DFT results

Q: What does r2SCAN molecular dynamics give for a recoiling Sb atom in Sb2Te3 (tetradymite structure, bonded to 6 Te, 140-atom cell at 0 K, at r2SCAN+rVV10's lattice, kicked about 3° off the line of one of its bonds, away from that neighbour, 3° from pointing at a bonded neighbour, 127° from the c axis, on a line that passes 0.2 Å from the Te atom 3.2 Å ahead)?
A: The maximum kinetic energy of any atom other than the PKA at a recoil energy of 22.6 eV is 16.9 eV and the maximum kinetic energy of any atom other than the PKA at a recoil energy of 24.8 eV is 18.8 eV.